- nitrogen on the silicon site near the SiO$_{2}$/silicon(001) interface, 8.9 Å into Si from interface 1, 4-fold Si-coordinated site: hybrid DFT (HSE06) (remark: one site in one model; shallow levels aren't counted) stable defect charge at E$_{F}$ − E$_{V}$ = 0, with E$_{V}$ that of Si 1 e, q at E$_{F}$ = E$_{CBM}$ of Si -1 e
- (V_O + N) complex near the interface of a HfO$_{2}$/SiO$_{2}$ stack on a Si(001) substrate, depth 0.1 Å into a-SiO$_{2}$ above interface 1, the upper Si(001) face: hybrid DFT (HSE06) (remark: one site in one model; shallow levels aren't counted) stable defect charge at E$_{F}$ − E$_{V}$ = 0, with E$_{V}$ that of Si 1 e, q at E$_{F}$ = E$_{CBM}$ of Si -1 e
- complex of one nitrogen vacancy and 2 fluorine atoms near the interface of Si$_{2}$N$_{2}$O on Si(001), in the silicon, 0.2 Å away from interface 1: DFT (r2SCAN) (remark: one site in one model; shallow levels aren't counted) stable defect charge at E$_{F}$ − E$_{V}$ = 0, with E$_{V}$ that of Si 2 e, q at E$_{F}$ = E$_{CBM}$ of Si 1 e